crystal, space group, functional, m_e* [m₀]
Zn7Se6Te, "R3m, rhombohedral", mBEEF, 0.13